{"formula": "Sr8Cd2In2Sn3Si", "sg": "Fmm2", "xc": "DFT-r2SCAN", "mixing energy relative to Sr4CdInSi2 and Sr4CdInSn2 in the Pmm2 structure [meV atom⁻¹]": 5.097}